DFT results

Crystal  Symmetry  Case  Method  Remark  Result
orthorhombic AgGaTeSe  I2_12_12_1, no. 24  holes  HSE06 + spin-orbit coupling  -  Seebeck coefficient at 300 K (doping 1e+18 per cm³) 403 μV/K; Seebeck coefficient at 300 K (doping 1e+19 per cm³) 230 μV/K; Seebeck coefficient at 300 K (doping 1e+20 per cm³) 115 μV/K; Seebeck coefficient at 300 K (doping 1e+21 per cm³) 41 μV/K
Cu2Ga2Te3Se  C2  holes  r2SCAN + spin-orbit coupling  The undoped crystal's own electrons and holes change the coefficient by 10 μV/K or more up to 10¹⁹ per cm³ at 900 K, and the second set's often at heavier doping and lower temperature too. Those values hang on the gap, and on giving electrons and holes the same relaxation time. r2SCAN usually makes a gap too narrow. HSE06 gives these bands a gap of 1.19 eV  Seebeck coefficient at 300 K (doping 1e+18 per cm³) 437 μV/K; Seebeck coefficient at 300 K (doping 1e+19 per cm³) 251 μV/K; Seebeck coefficient at 300 K (doping 1e+20 per cm³) 103 μV/K; Seebeck coefficient at 300 K (doping 1e+21 per cm³) 40 μV/K
monoclinic LaCuTeS  P2_1/c, no. 14  n-type carriers  r2SCAN + spin-orbit coupling  The undoped crystal's own electrons and holes change the coefficient by 10 μV/K or more up to 10¹⁸ per cm³ at 600 K and up to 10¹⁹ at 900 K, and the second set's often at heavier doping and lower temperature too. Those values hang on the gap, and on giving electrons and holes the same relaxation time. r2SCAN usually makes a gap too narrow. HSE06 gives these bands a gap of 0.87 eV  Seebeck coefficient at 300 K (doping 1e+18 per cm³) -428 μV/K; Seebeck coefficient at 300 K (doping 1e+19 per cm³) -236 μV/K; Seebeck coefficient at 300 K (doping 1e+20 per cm³) -86 μV/K; Seebeck coefficient at 300 K (doping 1e+21 per cm³) -22 μV/K
tetragonal LaBiOSe2  P4/nmm, no. 129  n-type carriers  r2SCAN + spin-orbit coupling  The undoped crystal's own electrons and holes change the coefficient by 10 μV/K or more up to 10¹⁹ per cm³ at 600 K and up to 10¹⁹ at 900 K, and the second set's often at heavier doping and lower temperature too. Those values hang on the gap, and on giving electrons and holes the same relaxation time. r2SCAN usually makes a gap too narrow. HSE06 gives these bands a gap of 0.44 eV  Seebeck coefficient at 300 K (doping 1e+18 per cm³) -436 μV/K; Seebeck coefficient at 300 K (doping 1e+19 per cm³) -240 μV/K; Seebeck coefficient at 300 K (doping 1e+20 per cm³) -69 μV/K; Seebeck coefficient at 300 K (doping 1e+21 per cm³) -21 μV/K
triclinic SrCaAl2Si2N6  P1, no. 1  holes  r2SCAN + spin-orbit coupling  -  Seebeck coefficient at 300 K (doping 1e+18 per cm³) 569 μV/K; Seebeck coefficient at 300 K (doping 1e+19 per cm³) 371 μV/K; Seebeck coefficient at 300 K (doping 1e+20 per cm³) 181 μV/K; Seebeck coefficient at 300 K (doping 1e+21 per cm³) 50 μV/K
trigonal LaScTeO6  P-31c, no. 163  n-type carriers  r2SCAN + spin-orbit coupling  -  Seebeck coefficient at 300 K (doping 1e+18 per cm³) -516 μV/K; Seebeck coefficient at 300 K (doping 1e+19 per cm³) -323 μV/K; Seebeck coefficient at 300 K (doping 1e+20 per cm³) -167 μV/K; Seebeck coefficient at 300 K (doping 1e+21 per cm³) -105 μV/K
A-type Pr2O3  P-3m1  holes  r2SCAN + spin-orbit coupling  -  Seebeck coefficient at 300 K (doping 1e+18 per cm³) 721 μV/K; Seebeck coefficient at 300 K (doping 1e+19 per cm³) 524 μV/K; Seebeck coefficient at 300 K (doping 1e+20 per cm³) 339 μV/K; Seebeck coefficient at 300 K (doping 1e+21 per cm³) 190 μV/K
trigonal MgCd2O3  P-3m1, no. 164  n-type carriers  HSE06 + spin-orbit coupling  -  Seebeck coefficient at 300 K (doping 1e+18 per cm³) -303 μV/K; Seebeck coefficient at 300 K (doping 1e+19 per cm³) -128 μV/K; Seebeck coefficient at 300 K (doping 1e+20 per cm³) -34 μV/K
orthorhombic perovskite NdScO3  -  holes  r2SCAN + spin-orbit coupling  -  Seebeck coefficient at 300 K (doping 1e+18 per cm³) 695 μV/K; Seebeck coefficient at 300 K (doping 1e+19 per cm³) 497 μV/K; Seebeck coefficient at 300 K (doping 1e+20 per cm³) 306 μV/K; Seebeck coefficient at 300 K (doping 1e+21 per cm³) 143 μV/K
tetragonal ZnGa2GeN4  I-42m, no. 121  holes  r2SCAN + spin-orbit coupling  -  Seebeck coefficient at 300 K (doping 1e+18 per cm³) 587 μV/K; Seebeck coefficient at 300 K (doping 1e+19 per cm³) 394 μV/K; Seebeck coefficient at 300 K (doping 1e+20 per cm³) 222 μV/K; Seebeck coefficient at 300 K (doping 1e+21 per cm³) 91 μV/K
trigonal BiAlAsO6  P-31c, no. 163  holes  HSE06 + spin-orbit coupling  -  Seebeck coefficient at 300 K (doping 1e+18 per cm³) 4 μV/K; Seebeck coefficient at 300 K (doping 1e+19 per cm³) 5 μV/K; Seebeck coefficient at 300 K (doping 1e+20 per cm³) 9 μV/K; Seebeck coefficient at 300 K (doping 1e+21 per cm³) 29 μV/K
hexagonal HfAuGa  P-6m2, no. 187  n-type carriers  HSE06 + spin-orbit coupling  -  Seebeck coefficient at 300 K (doping 1e+18 per cm³) -14 μV/K; Seebeck coefficient at 300 K (doping 1e+19 per cm³) -14 μV/K; Seebeck coefficient at 300 K (doping 1e+20 per cm³) -15 μV/K; Seebeck coefficient at 300 K (doping 1e+21 per cm³) -13 μV/K
trigonal MgZn4O5  P3m1, no. 156  holes  r2SCAN + spin-orbit coupling  -  Seebeck coefficient at 300 K (doping 1e+18 per cm³) 578 μV/K; Seebeck coefficient at 300 K (doping 1e+19 per cm³) 381 μV/K; Seebeck coefficient at 300 K (doping 1e+20 per cm³) 196 μV/K; Seebeck coefficient at 300 K (doping 1e+21 per cm³) 70 μV/K
orthorhombic TiCoP  Pnma, no. 62  n-type carriers  r2SCAN + spin-orbit coupling  The undoped crystal's own electrons and holes change the coefficient by 10 μV/K or more up to 10²⁰ per cm³ at 300 K, up to 10²¹ at 600 K and up to 10²¹ at 900 K, and the second set's often at heavier doping and lower temperature too. Those values, of which some even have their sign reversed, hang on the overlap, and on giving electrons and holes the same relaxation time. r2SCAN can close a real gap. HSE06 gives these bands no gap  Seebeck coefficient at 300 K (doping 1e+18 per cm³) 4 μV/K; Seebeck coefficient at 300 K (doping 1e+19 per cm³) 3 μV/K; Seebeck coefficient at 300 K (doping 1e+20 per cm³) -5 μV/K; Seebeck coefficient at 300 K (doping 1e+21 per cm³) -35 μV/K
c-Zr3N4  I-43d  holes  r2SCAN + spin-orbit coupling  The undoped crystal's own electrons and holes change the coefficient by 10 μV/K or more up to 10¹⁸ per cm³ at 900 K, and the second set's often at heavier doping and lower temperature too. Those values hang on the gap, and on giving electrons and holes the same relaxation time. r2SCAN usually makes a gap too narrow. HSE06 gives these bands a gap of 1.53 eV  Seebeck coefficient at 300 K (doping 1e+18 per cm³) 531 μV/K; Seebeck coefficient at 300 K (doping 1e+19 per cm³) 336 μV/K; Seebeck coefficient at 300 K (doping 1e+20 per cm³) 163 μV/K; Seebeck coefficient at 300 K (doping 1e+21 per cm³) 53 μV/K
orthorhombic Ba2MgAsP  Cmc2_1, no. 36  n-type carriers  HSE06 + spin-orbit coupling  -  Seebeck coefficient at 300 K (doping 1e+18 per cm³) -410 μV/K; Seebeck coefficient at 300 K (doping 1e+19 per cm³) -219 μV/K; Seebeck coefficient at 300 K (doping 1e+20 per cm³) -74 μV/K; Seebeck coefficient at 300 K (doping 1e+21 per cm³) -33 μV/K
triclinic MgGaAlTeSe3  P1, no. 1  holes  HSE06 + spin-orbit coupling  -  Seebeck coefficient at 300 K (doping 1e+18 per cm³) 571 μV/K; Seebeck coefficient at 300 K (doping 1e+19 per cm³) 377 μV/K; Seebeck coefficient at 300 K (doping 1e+20 per cm³) 210 μV/K; Seebeck coefficient at 300 K (doping 1e+21 per cm³) 87 μV/K
rhombohedral BaGa2As2O7  R32, no. 155  holes  HSE06 + spin-orbit coupling  -  Seebeck coefficient at 300 K (doping 1e+18 per cm³) 682 μV/K; Seebeck coefficient at 300 K (doping 1e+19 per cm³) 485 μV/K; Seebeck coefficient at 300 K (doping 1e+20 per cm³) 295 μV/K; Seebeck coefficient at 300 K (doping 1e+21 per cm³) 146 μV/K
rhombohedral perovskite CsGeBr3  -  holes  r2SCAN + spin-orbit coupling  -  Seebeck coefficient at 300 K (doping 1e+18 per cm³) 244 μV/K; Seebeck coefficient at 300 K (doping 1e+19 per cm³) 89 μV/K; Seebeck coefficient at 300 K (doping 1e+20 per cm³) 28 μV/K
B2 ScIr  Pm-3m  electrons  HSE06 + spin-orbit coupling  -  Seebeck coefficient at 300 K (doping 1e+18 per cm³) 15 μV/K; Seebeck coefficient at 300 K (doping 1e+19 per cm³) 15 μV/K; Seebeck coefficient at 300 K (doping 1e+20 per cm³) 16 μV/K; Seebeck coefficient at 300 K (doping 1e+21 per cm³) -19 μV/K
rhombohedral Ba3MgPtO6  R-3c, no. 167  holes  HSE06 + spin-orbit coupling  The holes are so heavy that they may hop rather than move in bands, which the calculation assumes  Seebeck coefficient at 300 K (doping 1e+18 per cm³) 733 μV/K; Seebeck coefficient at 300 K (doping 1e+19 per cm³) 534 μV/K; Seebeck coefficient at 300 K (doping 1e+20 per cm³) 335 μV/K; Seebeck coefficient at 300 K (doping 1e+21 per cm³) 132 μV/K
double perovskite Cs2KScCl6  -  holes  HSE06 + spin-orbit coupling  -  Seebeck coefficient at 300 K (doping 1e+18 per cm³) 743 μV/K; Seebeck coefficient at 300 K (doping 1e+19 per cm³) 545 μV/K; Seebeck coefficient at 300 K (doping 1e+20 per cm³) 347 μV/K; Seebeck coefficient at 300 K (doping 1e+21 per cm³) 153 μV/K
hexagonal BaPdO3  P6_3mc, no. 186  holes  HSE06 + spin-orbit coupling  -  Seebeck coefficient at 300 K (doping 1e+18 per cm³) 767 μV/K; Seebeck coefficient at 300 K (doping 1e+19 per cm³) 568 μV/K; Seebeck coefficient at 300 K (doping 1e+20 per cm³) 370 μV/K; Seebeck coefficient at 300 K (doping 1e+21 per cm³) 170 μV/K
calcite-type AlBO3  -  n-type carriers  r2SCAN + spin-orbit coupling  -  Seebeck coefficient at 300 K (doping 1e+18 per cm³) -552 μV/K; Seebeck coefficient at 300 K (doping 1e+19 per cm³) -355 μV/K; Seebeck coefficient at 300 K (doping 1e+20 per cm³) -170 μV/K; Seebeck coefficient at 300 K (doping 1e+21 per cm³) -47 μV/K